Simulation summary

| Compound | Symmetry | System | Method | Largest local magnetic moment (spin contribution) [μB] |
|---|---|---|---|---|
| Ba2SrRuO6 | I4/m | - | DFT-HSE06 | 1.407 |
| KVS2O8 | C2/m | - | LDA+U | 1.841 |
| Ca2MgRhO6 | R-3, rhombohedral | constrained to the Sr2MgRhO6 lattice | DFT-r2SCAN | 1.487 |
| BaLaMnO4 | I4mm | - | DFT-HSE06 | 3.765 |